Computed values

Calculations on a film with its surfaces parallel to the (100) planes of Pd2Au6Al (slab thickness of about 14 Å, surface indexed in the ordered cell) with AM05 yield a density of states within about 0.2 eV of the Fermi level of 0.327 states/eV per atom.